DFT-LDA run on MgBrI [P3m1, no. 156], +1.6% strain applied along the [11-20] axis finished: energy relative to the unstrained cell = 1.032 meV/atom, uniaxial stress, positive in tension = 0.768 GPa
PET-OMat-S (machine-learned potential) run on ScGa2PO7 [Cm, no. 8], +1.5% strain applied along the [010] axis finished: energy relative to the unstrained cell = 0.905 meV/atom, uniaxial stress, positive in tension = 1.625 GPa
r2SCAN+rVV10 run on CoPd3Si4 [Pm, no. 6], (001) plane strained biaxially by +2.4% (remark: doubtful: it includes the strain energy of another functional's geometry) finished: energy relative to the unstrained cell = 11.52 meV/atom
rev-vdW-DF2 run on GeBi2Sb2Te7 [P3m1, no. 156], +3% biaxial strain in (0001), no Poisson relaxation finished: energy relative to the unstrained cell = 15.57 meV/atom, mean in-plane stress, positive in tension = 2.431 GPa